DFT results

When Pt3TeS3Se2 (P3m1) is calculated with rVV10 (remark: without LO-TO splitting), the highest Γ-point phonon frequency is 283 cm^-1.
We ran r2SCAN meta-GGA on ordered Al0.5In1.5SiS (C2) and found that its one-third of the trace of the high-frequency dielectric tensor is 9.794 and its directionally averaged long-wavelength refractive index is 3.130.
When BeCdSeTe (Pmm2) (+1.5% biaxial strain in the (100) plane) is calculated with DFT-LDA (remark: without LO-TO splitting), the highest Γ-point phonon frequency is 463 cm^-1.
We ran HSE06 hybrid DFT on InGa2AlAs4 (Amm2) and found that its calculated min. direct gap is 1.197 eV.
We ran r2SCAN meta-GGA on TaNi2 (Fd-3m) and found that its ΔEf is -0.2 eV/atom.
We ran TASK on ordered In0.8Ga0.2As0.4P0.6 (R3m) and found that its direction-averaged hole mass mh (harmonic mean) is 0.194 m_e.
When Pd4AuIn intermetallic (C2/m) is calculated with r2SCAN meta-GGA, the density of states within about 0.2 eV of the Fermi energy is 0.404 states/eV per atom.
We ran DFT (PBEsol) on indium tantalum fluoride (InTaF6) (R-3m) (remark: doubtful: two programs disagree under PBEsol) and found that its aggregate shear-wave velocity VS is 0.995 km/s and its ΘD (elastic) is 129.7 K.
When BaSr2Mg intermetallic (Fm-3m) is calculated with DFT (PBEsol) (remark: doubtful), the density of states within about 0.2 eV of the Fermi energy is 0.967 states/eV per atom and the ⟨vF⟩ is 3.078 10⁵ m/s.
We ran HSE06 hybrid DFT on Cd2AsI (I-42d) (at 1 GPa) and found that its lattice parameter a is 6.434 Å, its length of lattice vector c is 12.90 Å, its mass density is 5.306 g/cm3, its mean NN distance is 2.683 Å, its minimum distance from I to its nearest neighbors is 3.076 Å and its maximum first-shell I–neighbour separation r_max is 3.076 Å.
We ran r2SCAN+D3(BJ) on LuSbBr6 (C2) and found that its lowest zone-center optical phonon frequency (negative if imaginary) is 36.71 cm^-1.
When francium sodium indium fluoride (Fr2NaInF6) (Fm-3m) is calculated with PET-MAD-S 1.6 (machine-learned potential), the ΔEf is -3.0 eV/atom.